DFT results

The (110) surface of NbN (space group I41md) (6.1 Å film) was studied in PBEsol, where its ionization energy equals 3.0 eV.

A two-dimensional structure of TiSnS4 (space group No. 12) (N = 3 layers) was studied in r2SCAN, where its ionization energy equals 6.6 eV.

The (1 0 0) surface plane of CdSb2 (space group No. 33) (22.7 Å slab) was studied in PBE+D3(BJ), where its ionization energy equals 4.3 eV.

Within r2SCAN, the (1 0 0) surface plane of TiWO5 (space group No. 31) (3.8 Å slab) is found to have an ionization energy of 7.3 eV.

The (100) surface of chalcostibite CuSbS2 (space group Pnma) (6.0 Å film) was studied in HSE06 (remark: doubtful: the step to a band edge, which was taken from another method's bands, may not hold here), where its ionization energy equals 5.6 eV. As measured, CuSbS2 (Pnma) has an ionisation energy of 4.98 eV (thermally treated, after in vacuo surface cleaning, residual Na and oxide, XPS).

The (1 1 0) surface plane of GeSe2 (germanium diselenide) (space group No. 122) (8.6 Å slab) was studied in PBE, where its ionization energy equals 6.1 eV.

The (0 1 0) surface plane of NaNO2 (sodium nitrite) (space group No. 44) (5.4 Å slab) was studied in LDA, where its ionization energy equals 6.5 eV.

Within r2SCAN, the (11-20) surface plane of GeSi5 (space group No. 156) (d_slab = 7.8 Å, hydrogen termination) is found to have an ionization energy of 4.9 eV.

A two-dimensional structure of Zn2PI (space group No. 160) (1L) was studied in PBE+D3(BJ) (remark: doubtful), where its ionization energy equals 3.9 eV.

The (11-20) surface plane of Ga2S3 (gallium(III) sulfide) (space group No. 148) (9.3 Å slab) was studied in PBEsol (remark: doubtful: the cells may differ in a second way, such as a distortion that only some of them made, so their differences needn't come from the stated change), where its ionization energy equals 6.1 eV.

The (1 1 0) surface plane of AlN (aluminum nitride) (space group No. 225) (21.5 Å slab) was studied in PBEsol, where its ionization energy equals 4.6 eV. Experiment gives AlN (P63mc) an ionisation energy of 9.5 eV (air-exposed epitaxial film, unchanged after sputter and anneal, synchrotron ARUPS).

A neutral S-on-Se antisite in a sheet of Mo3Se2S4 (36-atom cell) was studied in RPBE (remark: doubtful), where its ionization energy equals 5.6 eV.